DFT results

- Ag/m-ZrO<sub>2</sub>(-111) (single adatom, clean surface): rev-vdW-DF2 (remark: the same calculation in r2SCAN+rVV10 missed its lab check on metal adatoms) adatom adsorption energy, E<sub>ads</sub> = E(slab+atom) − E(slab) − E(atom) -0.661 eV
- Mo(CO)6 adsorbed on GaN(0001) with OH on 3/4 of the top Ga atoms and H2O on the remaining 1/4, coverage 0.95 per nm², intact: RPBE-D3//r²SCAN+rVV10 (remark: not checked against measurements; the slab has an unscreened polarization field; the surface is metastable, as it has a lower form) E<sub>ad</sub> (negative values indicate attraction to the surface) -0.36 eV
- hydroxylated α-Al<sub>2</sub>O<sub>3</sub>(1-102) (4.1 terminal OH/nm², 4.1 bridging OH/nm²), band of the bend of OH bonded to three Al (mixed with the Al-O stretch of O bonded to three Al and Hf; the 4th highest in wavenumber of 4 such; one mode per cell) at the reacting site after the step O-H* + HfCl4 → O-HfCl3* + HCl, 1.2 nm² cell: r²SCAN+rVV10 (remark: such values missed their lab check in r2SCAN+rVV10; the product may have lower forms; less sure, as it couples to atoms that were held) harmonic vibrational frequency 638 cm⁻¹
- the reaction CH3CH(CH3)OH* → CH3C(CH3)OH* + H* on Ir(111) precovered with 7.8 CO per nm², 1.03 nm² cell: harmonic transition-state theory on RPBE//rev-vdW-DF2 (remark: the barrier may be too high, as the path starts above the reactants' lowest state; the layer rearranges into a higher form than its reference, and a lower one may exist; the barrier may be too low, as DFT didn't follow the whole path; any barrier to entering the layer is left out; may be too fast, as any rise to the separated fragments isn't counted) log10 of the probability of reaction per impinging gas molecule at 300 °C, provided the layer does not block it -19.5
- HfF<sub>4</sub>(100) plus one HfF<sub>4</sub> unit, reaction Hf(HCOO)2* + F* + HCOOH(g) → Hf(HCOO)3* + HF(g) at the added Hf atom (originally bonded to 6 F), 1.52 nm² cell: ωB97M-V//r²SCAN+rVV10 (remark: not checked against measurements) reaction energy of the ligand's uptake -0.17 eV
- h-BN [P63/mmc], C on N's site next to interstitial H, at the measured lattice, charge -1, spin 1/2, about C3v symmetry, nucleus: B with 3 N at 1.45 Å, 3.32 Å from the atom with the most spin, mean of 3 alike: PBEsol on HSE06 geometries (remark: this charge is never the stable one) a<sub>iso</sub>(¹¹B) 2.05 MHz, ¹¹B anisotropic hyperfine constant b (A∥ = a + 2b) 1.93 MHz, ¹¹B nuclear quadrupole coupling eQV_zz/h 3.33 MHz, net unpaired spin inside the atomic Voronoi polyhedron 0.026 electrons
- amorphous In-Ga-Zn oxide (In:Ga:Zn = 1:3:6), O atom (bonded to 1 Ga and 3 Zn; 3.55 Å from the defect) at an O vacancy (charge +2; the missing O was bonded to 2 Ga and 2 Zn; nearest metals Zn at 2.1 Å, Ga at 2.5 Å, Zn at 2.5 Å, Ga at 3.3 Å and Ga at 3.3 Å): r2SCAN (remark: such values missed their lab check; a learned potential made the glass; includes a lasting rearrangement of the glass) ¹⁷O quadrupolar coupling constant C_Q -3.00 MHz, quadrupole asymmetry parameter η 0.50
- Ge<sub>4</sub>Se<sub>3</sub>S [P-1], Er substituting for Ge, an ordered alloy, on the 2i site with 1 S + 2 Se neighbours at a mean 2.53 Å: HSE06 (remark: a further charge may be stable; this method missed its lab check) most positive thermodynamically stable charge state 1 e, lower limit of the stable charge states 0.00 e
- the reaction Ta(CH3O)5(NH3)* → Ta(CH3OH)(CH3O)4(NH2)* on N-terminated ε-TaN(10-11): rev-vdW-DF2 (remark: the barrier may be too low, as DFT didn't follow the whole path; a much lower path may exist) nitrogen-hydrogen distance in the activated complex (bond being broken) 1.52 angstrom, d(O–H) at the transition state for the incipient bond 1.08 angstrom, imaginary frequency of the transition state (magnitude, rigid slab) 336 cm⁻¹, net Bader charge of the adsorbate at the transition state -0.33 e, ZPE difference between transition state and initial state -0.15 eV
- aqueous reaction Si(OH)2(OSiH3)(C(CH3)3) + H3PO4 → Si(OH)2(C(CH3)3)(OP(O)(OH)2) + SiH3(OH), undissociated molecules at 1 mol/L in pure water, no explicit solvent: ωB97M-V/C-PCM//B3LYP-D4 (remark: checked against only a few measurements) reaction free energy at 25 °C 8.9 kJ mol⁻¹
- Al<sub>8</sub>SbAs<sub>7</sub> [F-43m], C substituting for Al, an ordered alloy, on the 16e site with 3 As + 1 Sb neighbours at a mean 2.49 Å: DD-RSH-CAM (remark: this method missed its lab check) (0/1+) thermodynamic transition level above the valence band edge 1.24 eV, (0/1+) thermodynamic transition level below the conduction band edge 0.55 eV, (1-/0) thermodynamic transition level above the valence band edge 1.63 eV, (1-/0) thermodynamic transition level below the conduction band edge 0.15 eV
- otherwise H-saturated Si(001)(2×1), reaction AsHC(CH3)3* → AsH2* + CH2C(CH3)2(g) (β-hydride elimination; the group's β H atom goes to the As atom that bore the alkyl) at the two atoms of one dimer (Si-AsHC(CH3)3 and Si-H), 2.36 nm² cell: RPBE//r²SCAN+rVV10 (remark: not checked against measurements) ΔE<sub>rxn</sub> (separated products) 0.20 eV, reaction energy, final state = products on the surface before desorption 0.31 eV, E<sub>des</sub> of the gaseous product -0.11 eV
- Ru(tmm)(CO) adsorbed on Al/Ru-terminated RuAl(110), tmm: trimethylenemethane: rev-vdW-DF2 (remark: this method missed its lab check) formation energy ΔE<sub>f</sub> with respect to solid ruthenium and gaseous CH<sub>4</sub>, H<sub>2</sub>O and H<sub>2</sub> 4.57 eV
- [Ga(H<sub>2</sub>O)<sub>6</sub>]3+ + C<sub>9</sub>H<sub>6</sub>NO- = [Ga(C<sub>9</sub>H<sub>6</sub>NO)(H<sub>2</sub>O)<sub>4</sub>]2+ + 2 H<sub>2</sub>O (aqueous), ligand, in any protonation state: 8-hydroxyquinolinate: r²SCAN-D4/SMD//B3LYP-D4 with no outer waters (remark: the same calculation in ωB97M-V/SMD missed its lab check; the method's mean absolute error on like measurements is 10.1 log units) log10 of the stability constant at 25 °C 26.8
- Ru [P6<sub>3</sub>/mmc], foreign Co atom on the (0001) crystal face, unreconstructed, with the A step (close-packed, with a square microfacet), on the vicinal (01-19) surface with terraces 10.5 Å wide on average, between A and B steps in turn, one Co per 8.1 Å of step, with Co in place of a top-layer Ru atom at the step's foot: PBEsol atomic magnetic moment of cobalt 0.9 Bohr magnetons
- monoclinic HfO<sub>2</sub>, Lu substituting for Hf complexed with a Li interstitial, charge +1, spin 1/2, about C1 symmetry, nucleus: Hf with 7 O at 2.04 to 2.22 Å, 2.14 Å from the atom with the most spin: HSE06 net unpaired spin inside the atomic Voronoi polyhedron -0.014 electrons, PAW-sphere s spin population of the atom -0.001 electrons, integrated p spin density inside the atomic PAW sphere -0.001 electrons, d-projected spin magnetization within the atom's PAW sphere -0.014 electrons
- Cu [Fm-3m], kink in the B step (close-packed, with a triangular microfacet) on the (111) surface, unreconstructed, from the vicinal (13 15 7) surface with kinks 8.8 Å apart and terraces 7.3 Å wide: RPBE on rescaled PBEsol geometries (remark: the same calculation in r2SCAN+rVV10 missed its lab check; not converged with the slab's thickness or the k-mesh) average distance between independent, thermally generated kinks as estimated at 25 °C 9.6 nm
- amorphous Ga-Zn mixed oxide with a molar Ga-to-Zn ratio of 2:1, Ga atom (neighbours O at 1.90, 1.95, 1.95 and 2.01 Å; H at 1.59 Å; nearest metal Ga at 2.92 Å; 1.59 Å from the defect) at interstitial H (charge -1; as H on metal; nearest metals Ga at 1.6 Å, Zn at 2.5 Å, Zn at 3.0 Å, Zn at 3.1 Å and Zn at 3.2 Å): r2SCAN (remark: such values missed their lab check; a learned potential made the glass; usually not the lowest form at this charge) C_Q(⁷¹Ga) 16.6 MHz, quadrupole asymmetry parameter η 0.51
- amorphous oxide with a metal composition of In:Ga:Zn = 1:2:1, Ga atom (bonded to 4 O; 3.96 Å from the defect) at interstitial H (charge -1; as a hydroxyl; nearest metals Zn at 2.3 Å, Zn at 2.4 Å, Zn at 2.6 Å, Ga at 2.8 Å and Ga at 3.5 Å): HSE06 on r²SCAN geometries (remark: such values missed their lab check; a learned potential made the glass; metals trap two of the electrons, and in HSE06 such forms are almost never as stable as charge +1; includes a lasting rearrangement of the glass) C_Q(⁷¹Ga) 24.9 MHz
- HfO<sub>2</sub> (monoclinic, (001) orientation) on SiO<sub>2</sub> (amorphous), O atom (bonded to 4 Hf at 2.08 to 2.20 Å; 2.7 Å from the defect's centre; 5.2 Å into the monoclinic HfO2 from the interface) at an O vacancy (charge -2; 5.9 Å into the monoclinic HfO2 from the interface) in a stack: r²SCAN ΔSCF on HSE06 geometries (remark: atoms' shifts narrowly missed their lab check; one small model of the interface) ΔBE (O 1s, same atom, with defect minus without) -0.58 eV
- [Co(SO<sub>4</sub>)(OH)(H<sub>2</sub>O)<sub>4</sub>](aq), octahedral, singlet, ligand bound by 1 sulfuryl O; ligand, in any protonation state: sulfate: B3LYP-D4/C-PCM with 12 explicit outer waters average Co–O bond length to the ligand's sulfuryl O atoms 1.922 angstrom, mean Co–O(hydroxo) distance 1.866 angstrom, average Co–O distance to the coordinated water molecules 1.944 angstrom, number of H-bonds donated by the solute to the outer waters 6, number of hydrogen bonds donated to the solute by outer-shell water molecules 7
- Si(001)–HfO<sub>2</sub> interface, Si vacancy (charge 0; 4.6 Å into the Si from the interface; nearest its centre are Si at 0.6 Å, Si at 2.0 Å and Si at 2.3 Å) in a stack: PBEsol on HSE06 geometries (remark: atoms' shifts narrowly missed their lab check; one small model of the interface; atoms move off their sites; the defect has rebonded away from its first site) initial-state Si 2p core-level shift (CLS) in binding energy due to the defect for a single atom at 3.5 Å from its centre (higher in value of 2 inequivalent sites there) 0.43 eV, mean defect-induced chemical shift of the silicon 2p binding energy (initial state, 3 atoms at 3.7 Å from the defect centre) -0.04 eV, defect-induced initial-state Si 2p binding-energy shift averaged over 2 atoms 3.8 Å from the defect center (lower-valued of 2 site types at that distance) -0.08 eV, initial-state Si 2p core-level shift (CLS) in binding energy due to the defect for a single atom at 3.8 Å from its centre (higher in value of 2 inequivalent sites there) 0.61 eV, initial-state Si 2p binding energy shift due to the defect, for a single atom 3.9 Å from the defect centre 0.04 eV, defect-induced Si 2p XPS binding energy shift in the initial-state approximation for an atom located 4.0 Å from the center of the defect, ranked 3rd of the 3 types there in descending order of value -0.17 eV
- amorphous Ga-Zn mixed oxide with a molar Ga-to-Zn ratio of 5:1, Zn atom (bonded to 4 O; 2.34 Å from the defect) at interstitial H (charge +1; as a hydroxyl; nearest metals Ga at 2.3 Å, Zn at 2.3 Å, Ga at 2.7 Å, Ga at 3.0 Å and Ga at 3.6 Å): r2SCAN (remark: not checked against measurements; a learned potential made the glass; without the cell's charged background, about 0.2 eV higher per unit of positive charge; with the core hole its sign may differ) initial-state contribution to the Zn 1s binding energy shift from the average over Zn atoms in the defect-free film 0.24 eV, defect-induced initial-state shift in the Zn 1s binding energy of the same atom -0.02 eV
- beta-Ga2O3 [C2/m], Ge on Ga's site next to Mg on Ga's site, charge +1, spin 1/2, on the Ga site with 4 O at a mean 1.84 Å and the Ga site with 6 O at a mean 2.00 Å, about C1 symmetry, nucleus: Ga with 4 O at 1.82 to 1.90 Å, 1.9 Å from the atom with the most spin, the higher in isotropic coupling's size of 2 such: DD-PBE0 on HSE06 geometries nuclear quadrupole coupling constant (NQCC) of gallium-69 29.4 MHz, net unpaired spin inside the atomic Voronoi polyhedron -0.005 electrons
- S_C associated with H near the interface of SiO<sub>2</sub> on 4H-SiC(11-20), 2.2 Å into the 4H-SiC from interface 1: r2SCAN (remark: one site in one model; one charge is only metastable; the same calculation in HSE06 missed its lab check) trap energy E<sub>T</sub> − E<sub>V</sub> for the +1/0 transition, with E<sub>V</sub> of 4H-SiC 2.66 eV
- amorphous oxide with a metal composition of In:Ga:Zn = 3:1:1, O atom (neighbours Zn at 1.86 Å (which has 3 O), Zn at 1.93 Å (4 O), Zn at 1.94 Å (4 O); 3.38 Å from the defect) at an O vacancy with one H 3.9 Å away (charge -1; as H on metal; the missing O was bonded to 2 In and 1 Zn; the metals nearest to the vacant site are Ga at 1.1 Å, Zn at 1.8 Å, Zn at 2.0 Å, In at 3.3 Å and Zn at 3.4 Å): r2SCAN (remark: not checked against measurements; a learned potential made the glass; it may ionize in a larger cell; metals trap two of the electrons, and in HSE06 such forms are almost never as stable as charge +1; without the cell's charged background, about 0.2 eV higher per unit of positive charge; with the core hole its sign may differ) initial-state contribution to the O 1s binding energy shift from the average over O atoms in the defect-free film -0.47 eV, defect-induced initial-state shift in the O 1s binding energy of the same atom -0.85 eV
- Co(331) slab [Fm-3m], unreconstructed, vicinal to (111): r²SCAN+rVV10 on rescaled PBEsol geometries (remark: not checked against measurements) surface formation energy 3.0 J m⁻²; vs experiment: Co (Fm-3m): mean surface energy 1.95 J/m² (solid at melting point)
- heavily doped GaSb (F-43m) with 1.56% substitution of Ga by Zn ([Zn] = 2.7×10²⁰ cm⁻³), periodic array of neutral dopants, at the undoped r2SCAN+rVV10 lattice, no spin-orbit coupling: TASK on r²SCAN geometries (remark: the same calculation in HSE06 missed its lab check) Burstein–Moss shift of the undoped host at the same hole concentration in the rigid-band approximation 0.322 eV, m<sub>opt</sub> (pristine host, rigid-band model, equal hole density) 0.293 mₑ, unscreened intraband plasma energy ħω_p of the dopant-free host with the Fermi level rigidly shifted to the same hole density 1.14 eV
- amorphous In-Ga-Zn oxide (In:Ga:Zn = 2:3:1), O atom (bonded to 1 In, 1 Ga and 1 Zn at 1.84 to 2.09 Å), defect-free, quenched sample 8: r2SCAN (remark: such values missed their lab check; a learned potential made the glass) ¹⁷O quadrupolar coupling constant C_Q 4.87 MHz, quadrupole asymmetry parameter η 0.18
- hydrolysis of the Si-Si bond in SiF<sub>3</sub>-SiH<sub>2</sub>OH (a cluster model of silicon) in aqueous solution, 3 further explicit waters, in pure water, associative path: ωB97M-V/C-PCM//B3LYP-D4 (remark: this method missed its lab check) Δ‡G at 25 °C (greatest increase from the reactants or any preceding local minimum) 88.2 kJ mol⁻¹, log10 of the pseudo-first-order Eyring rate constant per bond in s⁻¹ at 25 °C in pure water -2.7
- reaction Al(N(CH3)2)(iPr-amd)* → Al(N(CH3)2)* + iPr-amd* on Al/Cu-terminated θ-CuAl2(101), iPr-amd: N,N'-diisopropylacetamidinate: rev-vdW-DF2 (remark: this method missed its lab check; the saddle has no imaginary mode on a rigid slab; the surface itself rearranges; the barrier may be too low, as DFT didn't follow the whole path; DFT didn't follow the whole path) activation energy from the adsorbed reactant 1.57 eV
- amorphous In-Ga mixed oxide with a molar In-to-Ga ratio of 3:1, O atom (bonded to 2 In and 1 Ga at 1.84 to 2.25 Å), defect-free, quenched sample 6: HSE06 on r²SCAN geometries (remark: such values missed their lab check; a learned potential made the glass) ¹⁷O quadrupolar coupling constant C_Q 4.69 MHz